{"formula": "KCuZrSe3", "sg": "Cmcm", "case": "electrons", "xc": "HSE06+SOC", "thermopower at 300 K for a doping level of 1e+18 cm⁻³ [μV K⁻¹]": -599, "thermopower at 300 K for a doping level of 1e+19 cm⁻³ [μV K⁻¹]": -402, "thermopower at 300 K for a doping level of 1e+20 cm⁻³ [μV K⁻¹]": -212, "thermopower at 300 K for a doping level of 1e+21 cm⁻³ [μV K⁻¹]": -55}
{"formula": "Ca3Co7B2", "sg": "R-3m", "case": "Ca 2p core level, reference: calcium, in space group 225", "xc": "DFT-r2SCAN", "electron binding energy with the Fermi level taken as zero [eV]": 344.40, "core-level binding energy shift [eV]": -1.80, "initial-state shift [eV]": -2.24, "screening contribution to ΔE_B [eV]": 0.44}
{"formula": "NiAs2O4", "sg": "P4_2/mbc", "xc": "r2SCAN+U", "highest lattice vibrational frequency [cm-1]": 826, "average phonon wavenumber [cm-1]": 350, "equivalent Debye temperature for the first phonon frequency moment [K]": 671, "widest phononic band gap [cm-1]": 64, "zero-point energy [meV per atom]": 65.0, "c_V(298 K) [kJ/(kg K)]": 0.493}
{"formula": "ordered SrTe0.25S0.75", "sg": "R-3m", "xc": "r2SCAN+rVV10", "vib. free energy (50 K) [meV per atom]": 26, "vib. free energy (100 K) [meV per atom]": 22, "vib. free energy (200 K) [meV per atom]": 0.0, "vib. free energy (298 K) [meV per atom]": -32, "vib. free energy (600 K) [meV per atom]": -176, "vib. free energy (1000 K) [meV per atom]": -426}
{"formula": "AgAlS2", "sg": "R-3m", "case": "holes", "xc": "r2SCAN+SOC", "thermopower at 300 K for a doping level of 1e+18 cm⁻³ [μV K⁻¹]": 631, "thermopower at 300 K for a doping level of 1e+19 cm⁻³ [μV K⁻¹]": 433, "thermopower at 300 K for a doping level of 1e+20 cm⁻³ [μV K⁻¹]": 240, "thermopower at 300 K for a doping level of 1e+21 cm⁻³ [μV K⁻¹]": 77}
{"formula": "hexagonal CsNiF3", "case": "at 300 K", "xc": "r2SCAN+U", "lattice thermal conductivity [W/(m·K)]": 4.2, "isotopically pure lattice thermal conductivity [W/(m·K)]": 4.4, "κ_lat (grain size 100 nm) [W/(m·K)]": 3.7, "phonon thermal diffusivity D_ph [mm²/s]": 2.0, "volumetric specific heat at constant volume [MJ/(m³ K)]": 2.09, "heat-capacity-weighted anharmonic linewidth (% of frequency)": 4.6}
{"formula": "Ca3SeO6", "sg": "R-3", "case": "at 600 K", "xc": "DFT-r2SCAN", "median free path ℓ of the phonons that carry heat [nm]": 22, "median v_g of heat-carrying phonons [km/s]": 3.5, "median heat-carrier lifetime [ps]": 5.8}
{"formula": "Zr2TiSe6", "sg": "C2/m", "xc": "r2SCAN+SOC", "remark": "The undoped crystal's own electrons and holes change the coefficient by 10 μV/K or more up to 10¹⁹ per cm³ at 300 K, up to 10²⁰ at 600 K and up to 10²⁰ at 900 K, and the second set's often at heavier doping and lower temperature too. Those values hang on the gap, and on giving electrons and holes the same relaxation time. r2SCAN usually makes a gap too narrow. HSE06 gives these bands a gap of 0.47 eV", "undoped electrical conductivity over relaxation time along the best-conducting direction at 300 K [×10¹⁸ per Ω m s]": 0.50, "undoped electrical conductivity over relaxation time along the best-conducting direction at 600 K [×10¹⁸ per Ω m s]": 4.1, "undoped electrical conductivity over relaxation time along the best-conducting direction at 900 K [×10¹⁸ per Ω m s]": 10, "electrical conductivity divided by relaxation time (undoped, second-best conducting axis, 300 K) [×10¹⁸ per Ω m s]": 0.41, "electrical conductivity divided by relaxation time (undoped, second-best conducting axis, 600 K) [×10¹⁸ per Ω m s]": 3.2, "electrical conductivity divided by relaxation time (undoped, second-best conducting axis, 900 K) [×10¹⁸ per Ω m s]": 8.0}
{"formula": "chalcopyrite ZnSnP2", "sg": "I-42d", "xc": "DFT-r2SCAN", "remark": "signs depend on the cell's orientation", "e14 coefficient [C/m2]": -0.03, "e36 coefficient [C/m2]": -0.01}
{"formula": "olivine-type Ca2SnS4", "xc": "r2SCAN+rVV10", "mean vibrational wavenumber of the Ca sublattice [cm-1]": 177, "mean vibrational wavenumber of the Sn sublattice [cm-1]": 148, "mean vibrational wavenumber of the S sublattice [cm-1]": 226}
{"formula": "Y3VO6", "sg": "Cmc2_1", "xc": "r2SCAN+U", "root mean square displacement (RMSD) of O along the crystallographic a axis at 298 K [Å]": 0.083, "b-axis RMS displacement of O at 298 K [Å]": 0.079, "O c-axis RMS displacement at 298 K [Å]": 0.078}
{"formula": "MgCoTeO6", "sg": "P-31c", "xc": "r2SCAN+U", "√⟨u²⟩ per Cartesian component for Mg at 298 K [Å]": 0.077, "√⟨u²⟩ per Cartesian component for Co at 298 K [Å]": 0.057, "√⟨u²⟩ per Cartesian component for Te at 298 K [Å]": 0.056, "√⟨u²⟩ per Cartesian component for O at 298 K [Å]": 0.072}
{"formula": "AgCuZnSnSe4", "sg": "I-4", "xc": "r2SCAN+rVV10", "mean vibrational wavenumber of the Ag sublattice [cm-1]": 80, "mean vibrational wavenumber of the Cu sublattice [cm-1]": 115, "mean vibrational wavenumber of the Zn sublattice [cm-1]": 144, "mean vibrational wavenumber of the Sn sublattice [cm-1]": 136, "mean vibrational wavenumber of the Se sublattice [cm-1]": 153}
{"formula": "Bi2AlCrO6", "sg": "R3", "case": "at 600 K", "xc": "r2SCAN+U", "a-axis κ_ph within one 100 nm crystallite [W/(m·K)]": 2.0, "intragrain lattice thermal conductivity along b for a grain size of 100 nm [W/(m·K)]": 2.0, "c-axis κ_ph within one 100 nm crystallite [W/(m·K)]": 1.9}
{"formula": "LaSeF", "sg": "P-6m2", "xc": "DFT-r2SCAN", "electron Fröhlich coupling constant": 1.51, "polaron binding energy for electrons [meV]": 49, "effective mass of the electron polaron [m0]": 0.53, "hole Fröhlich coupling constant": 2.32, "hole polaron stabilization energy [meV]": 76, "hole polaron effective mass [m0]": 1.9}
{"formula": "chalcopyrite Ga2AsP", "sg": "I-42d", "case": "electrons", "xc": "r2SCAN+SOC", "thermopower at 300 K for a doping level of 1e+18 cm⁻³ [μV K⁻¹]": -475, "thermopower at 300 K for a doping level of 1e+19 cm⁻³ [μV K⁻¹]": -286, "thermopower at 300 K for a doping level of 1e+20 cm⁻³ [μV K⁻¹]": -138, "thermopower at 300 K for a doping level of 1e+21 cm⁻³ [μV K⁻¹]": -47}
{"formula": "KLi3B4O8", "sg": "R-3", "xc": "DFT-r2SCAN", "heat of formation [eV/atom]": -2.54}
{"formula": "BaFe2(PO4)2", "sg": "P1", "xc": "r2SCAN+U and HSE06", "remark": "signs depend on the cell's orientation", "d21 [pC/N]": -0.6, "d22 [pC/N]": 0.4, "d23 [pC/N]": -0.4, "d24 [pC/N]": -7.6, "d25 [pC/N]": -0.5, "d26 [pC/N]": 5.3}
{"formula": "RbH2PO2", "sg": "Pnma", "xc": "DFT-r2SCAN", "average on-site IFC (Rb) [N/m]": 38, "average on-site IFC (H) [N/m]": 140, "average on-site IFC (P) [N/m]": 919, "average on-site IFC (O) [N/m]": 330}
{"formula": "IrSbTe", "sg": "P2_13", "xc": "DFT-r2SCAN", "highest lattice vibrational frequency [cm-1]": 219, "highest zone-center longitudinal optical phonon frequency [cm-1]": 219, "average phonon wavenumber [cm-1]": 153, "equivalent Debye temperature for the first phonon frequency moment [K]": 294, "widest phononic band gap [cm-1]": 0, "zero-point energy [meV per atom]": 28.5}
{"formula": "Hg2CdS3", "sg": "Cc", "xc": "r2SCAN and r2SCAN+rVV10", "ion-clamped dielectric constant": 8.57, "ionic contribution to the dielectric constant": 8.48, "real part of the refractive index": 2.93, "optical anisotropy Δn": 0.020, "below-bandgap Fresnel reflectance": 0.241, "electronic polarizability volume [Å³ per formula unit]": 26.1}
{"formula": "L21 Ru2MnGa", "xc": "DFT-r2SCAN", "remark": "without LO-TO splitting", "top zone-centre optical mode [cm-1]": 249}
{"formula": "C16H12FeN6S4", "sg": "P2_1/c", "xc": "r2SCAN+rVV10", "average on-site IFC (Fe) [N/m]": 134, "average on-site IFC (C) [N/m]": 788, "average on-site IFC (N) [N/m]": 689, "average on-site IFC (H) [N/m]": 234, "average on-site IFC (S) [N/m]": 222}
{"formula": "Ca3SbBO3", "sg": "P6_3/mmc", "xc": "DFT-r2SCAN", "highest lattice vibrational frequency [cm-1]": 1338, "highest zone-center longitudinal optical phonon frequency [cm-1]": 1314, "average phonon wavenumber [cm-1]": 369, "equivalent Debye temperature for the first phonon frequency moment [K]": 708, "widest phononic band gap [cm-1]": 292, "zero-point energy [meV per atom]": 68.7}
{"formula": "La(CN2)Br", "sg": "P2_1/m", "case": "at 600 K", "xc": "DFT-r2SCAN", "median free path ℓ of the phonons that carry heat [nm]": 8.7, "median v_g of heat-carrying phonons [km/s]": 2.4, "median heat-carrier lifetime [ps]": 3.6}
{"formula": "YPdIn", "sg": "P-62m", "xc": "DFT-r2SCAN", "highest lattice vibrational frequency [cm-1]": 188, "average phonon wavenumber [cm-1]": 114, "equivalent Debye temperature for the first phonon frequency moment [K]": 219, "widest phononic band gap [cm-1]": 0, "zero-point energy [meV per atom]": 21.2, "c_V(298 K) [kJ/(kg K)]": 0.235}
{"formula": "CaPtIrO6", "sg": "P-31c", "case": "at 600 K", "xc": "DFT-r2SCAN", "median free path ℓ of the phonons that carry heat [nm]": 16, "median v_g of heat-carrying phonons [km/s]": 2.4, "median heat-carrier lifetime [ps]": 6.5}
{"formula": "Sr2Pt3O8", "sg": "C2/m", "xc": "DFT-r2SCAN", "electron Fröhlich coupling constant": 2.30, "polaron binding energy for electrons [meV]": 115, "effective mass of the electron polaron [m0]": 3.3, "hole Fröhlich coupling constant": 3.18, "hole polaron stabilization energy [meV]": 164, "average longitudinal optical (LO) phonon energy [meV]": 49}
{"formula": "monoclinic Cu2SiS3", "sg": "Cc", "xc": "r2SCAN+SOC", "undoped thermopower S at 900 K with relaxation time inversely proportional to the DOS [μV K⁻¹]": -839}
{"formula": "Ni3Cu", "sg": "P4/mmm", "xc": "DFT-PBEsol", "a-axis resistivity at 300 K [micro-ohm cm]": 6.8, "c-axis resistivity at 300 K [micro-ohm cm]": 13}
{"formula": "ZnSi64", "sg": "P-43m", "case": "at 600 K", "xc": "DFT-r2SCAN", "median free path ℓ of the phonons that carry heat [nm]": 100, "median v_g of heat-carrying phonons [km/s]": 4.2, "median heat-carrier lifetime [ps]": 19}
{"formula": "Ti2Si", "sg": "P-62m", "xc": "DFT-r2SCAN", "mean vibrational wavenumber of the Ti sublattice [cm-1]": 238, "mean vibrational wavenumber of the Si sublattice [cm-1]": 318}